DFT results

Compound	Space group	Case	Method	Remark	Result
H-terminated GaP(001)-(2×2)	-	reaction GaCl(g) → GaCl* (adsorption of a growth species), one H on each dimer, 1.18 nm² cell	rev-vdW-DF2//r2SCAN+rVV10	not checked against measurements	adsorption energy (negative if bound) -0.68 eV
cubic aluminium (Al)	Fm-3m	lithium on an aluminum site at a coherent twin boundary (CTB) on (111), relative to its site in the bulk	r2SCAN (VASP)	not checked against measurements	site energy at 0.0 Å from the fault center (hexagonal stacking) 0.030 eV; relative energy of the site with local cubic stacking at a distance of 2.3 Å from the middle of the fault -0.029 eV; relative energy of the site with local cubic stacking at a distance of 4.6 Å from the middle of the fault 0.013 eV; relative energy of the site with local cubic stacking at a distance of 6.9 Å from the middle of the fault 0.006 eV
wurtzite gallium mononitride	P6<sub>3</sub>mc	N<sub>Ga</sub>, charge +3, spin 1/2, about Cs symmetry, nucleus: Ga with 4 N at 1.92 to 1.95 Å, 1.92 Å from the atom with the most spin, mean of 2 alike	r2SCAN on HSE06 geometries	the isotropic part lacks core polarization; in a test radical the isotropic part was over 25% off the all-electron value	Fermi contact term for ⁶⁹Ga -115 MHz; anisotropic part (A∥ − a<sub>iso</sub>)/2 of the ⁶⁹Ga hyperfine interaction -0.84 MHz
tetragonal barium metatitanate (BaTiO<sub>3</sub>)	P4mm	tetragonal perovskite structure, in tension along [001], other stresses relaxed	r2SCAN	in r2SCAN the structure is unstable, or nearly so, even before it's strained; the structure may change to another form before the highest stress	transverse strain along [100] at 12.5% tensile strain -2.4 %; transverse strain along [100] at 15% tensile strain -2.8 %; transverse strain along [100] at 17.5% tensile strain -3.3 %; transverse strain along [100] at 20% tensile strain -3.7 %; transverse strain along [100] at 22.5% tensile strain -4.2 %; transverse strain along [100] at 25% tensile strain -4.6 %
gaseous S(OH)(OiPr)	-	name: hydroxo(isopropoxo)sulfur	binary-encounter-Bethe (BEB) theory on Hartree-Fock orbitals with an ωB97M-V threshold	not checked against measurements	rate coefficient for ionization by electron impact (Maxwell–Boltzmann distribution, k_BT_e = 2 eV) 3.4e-16 m³/s; rate coefficient for ionization by electron impact (Maxwell–Boltzmann distribution, k_BT_e = 3 eV) 2.5e-15 m³/s; rate coefficient for ionization by electron impact (Maxwell–Boltzmann distribution, k_BT_e = 5 eV) 1.6e-14 m³/s; rate coefficient for ionization by electron impact (Maxwell–Boltzmann distribution, k_BT_e = 10 eV) 8.7e-14 m³/s
CHCCCHC* → CHCC* + CHC* on the Si-terminated C49-TiSi<sub>2</sub>(021) surface (a < c < b)	-	-	optB88-vdW//rev-vdW-DF2	the same calculation in rev-vdW-DF2 missed its lab check; the surface itself rearranges	activation energy from the adsorbed reactant 1.13 eV
cubic SiC (3C, F-43m) with 6.25% of the silicon atoms replaced by boron (3.0×10²¹ cm⁻³)	-	periodic array of neutral dopants, at the undoped r2SCAN lattice, no spin-orbit coupling	TASK on r2SCAN geometries	not checked against measurements	energy shift of the top of the valence band on doping, with the cores of the host atoms lined up 0.266 eV; spectral weight P<sub>Km</sub>(k) of the valence band edge state 97 %; projection of the VBM state onto B 2.1 %; energy shift of the bottom of the conduction band on doping, with the cores of the host atoms lined up 0.257 eV; fraction of spectral weight preserved at the conduction band edge 99 %; atom-projected weight of B at the conduction band edge E<sub>C</sub> 1.0 %
amorphous SiO<sub>2</sub> film surface with an areal OH density of 4.1/nm²	-	reaction O-[C3H9Si]* + Ru(EtCp)(dmpd) → O-Ru(EtCp)* + [C3H9Si]dmpd (Ru(EtCp)(dmpd) = (2,4-dimethylpentadienyl)(ethylcyclopentadienyl)ruthenium) at a full inhibitor layer of (dimethylamino)trimethylsilane (bound by SiMe3(NMe2) + H* → SiC3H9* + C2H7N; 2.8 per nm²), 1.45 nm² cell	r2SCAN+rVV10	not checked against measurements; from a constrained structure, not a true saddle; one patch of a glass that a learned potential made; the slab has a lower form	E<sub>TS</sub> − E(separated reactants) 3.40 eV; transition-state energy relative to the adsorbed state 3.99 eV
gallium zinc oxide (amorphous, 1 Ga per 5 Zn)	-	Zn atom (neighbours O at 1.89, 2.00, 2.01 and 2.05 Å; nearest metal Zn at 2.82 Å; 2.89 Å from the defect) at interstitial H (charge 0; as H on metal; nearest metals Zn at 1.8 Å, Zn at 1.8 Å, Zn at 2.7 Å, Zn at 2.9 Å and Zn at 2.9 Å)	LAK on r2SCAN geometries	a learned potential made the glass; the isotropic part lacks core polarization; this form is never the stable one in HSE06	A<sub>iso</sub>(⁶⁷Zn) -6.0 MHz; smallest-magnitude principal value of the ⁶⁷Zn hyperfine tensor -5.6 MHz; ⁶⁷Zn hyperfine principal value (intermediate in magnitude) -6.1 MHz; largest-magnitude principal component of the zinc-67 hyperfine interaction -6.4 MHz
near-interface oxygen vacancy in a-Al<sub>2</sub>O<sub>3</sub>/a-InGa<sub>3</sub>Zn<sub>2</sub>O<sub>8</sub>	-	0.8 Å into the amorphous InGa3Zn2O8 from interface 2	HSE06	one site in one model; one charge is only metastable; the glass itself may hold the carrier; a lower structure may be missing; this method missed its lab check	(+2/0) charge transition level above the a-InGa<sub>3</sub>Zn<sub>2</sub>O<sub>8</sub> VBM 3.79 eV
clean ruthenium (0001) surface	-	reaction [C5H7O2]* + Ru(C6H6)(chd) → [C5H7O2]Ru(C6H6)* + chd (Ru(C6H6)(chd) = (benzene)(1,3-cyclohexadiene)ruthenium) at a full inhibitor layer of acetylacetone (enol) (bound by Hacac → C5H7O2* + ½ H2; 2.5 per nm²), 1.57 nm² cell	rev-vdW-DF2//r2SCAN+rVV10	not checked against measurements; from a constrained structure, not a true saddle	E<sub>TS</sub> − E(separated reactants) 2.40 eV; transition-state energy relative to the adsorbed state 3.16 eV
amorphous InGaZnO<sub>4</sub>	-	O atom (bonded to 1 In and 2 Zn; 3.72 Å from the defect) at an O vacancy holding two H (charge 0; as two H on metals; the missing O was bonded to 2 In, 1 Ga and 1 Zn; nearest metals In at 2.1 Å, Zn at 2.2 Å, Ga at 2.3 Å, In at 2.6 Å and Zn at 3.0 Å)	r2SCAN	not checked against measurements; a learned potential made the glass; with the core hole its sign may differ	O 1s binding energy shift in the initial-state approximation, relative to the O mean in the pristine film -0.68 eV; defect-induced initial-state shift in the O 1s binding energy of the same atom -0.02 eV
Si2ON2	Cmc21	Ru on Si's site	DD-RSH-CAM	less sure for a partly filled d or f shell; the host's gap may be too wide	(3−/2−) level relative to the valence band maximum 6.60 eV; (3−/2−) level's depth below the conduction band minimum 1.51 eV
a rearranged form of fluorinated wurtzite ZnO(10-10), with F, after adsorbing 1.5 HF per nm²	-	1.34 nm² cell	r2SCAN+rVV10	a rebuilt layer, which a real surface needn't reach	Q<sub>Bader</sub> (mean, before modification) of surface O that ends up bonded to 1 added H -1.25 e; post-modification mean Bader charge of surface O bound to 1 added H -1.23 e; mean d(O–Zn) of intact back bonds, pre-modification, surface O receiving 1 added H 1.911 Å; ⟨d(O–Zn)⟩ of the intact back bonds after modification for surface O bonded to 1 of the added H atoms 2.027 Å
O-terminated TiN(111) with 1 ML O on the sites of the next N layer and H on 1/3 of the O atoms	-	reaction Ru(tmm)(CO)3 → Ru(tmm)(CO)2* + CO (Ru(tmm)(CO)3 = tricarbonyl(trimethylenemethane)ruthenium) at a full inhibitor layer of trimethoxy(propyl)silane (bound by Si(nPr)(OMe)3 + H* → SiC5H13O2* + CH4O; 1.8 per nm²), 1.62 nm² cell	rev-vdW-DF2//r2SCAN+rVV10	not checked against measurements; from a constrained structure, not a true saddle	E<sub>TS</sub> − E(separated reactants) 1.78 eV; transition-state energy relative to the adsorbed state 2.27 eV; TS energy on the inhibited surface relative to that on the uninhibited surface, each at its best site 0.58 eV
β-trisilicon tetranitride	P6<sub>3</sub>/m	Ge<sub>N</sub>, charge -2, spin 1/2, on the N site with 3 Si at a mean 1.74 Å, about Cs symmetry, nucleus: Si with 3 N at 1.77 to 1.83 Å and 1 Ge at 2.19 Å, with the most spin	r2SCAN on HSE06 geometries	this charge is never the stable one; the isotropic part lacks core polarization	²⁹Si a<sub>iso</sub> -360 MHz; axial spin-dipolar term b of the ²⁹Si A-tensor (A∥ = a<sub>iso</sub> + 2b) -28.9 MHz